DFT results

According to DFT-LDA, MgY₃GaSi (I4/mmm) (remark: doubtful: it includes the strain energy of another functional's geometry) has a mixing energy relative to MgY₃Ga₂ and MgY₃Si₂ in the P4/mmm structure of -0.093 meV atom⁻¹.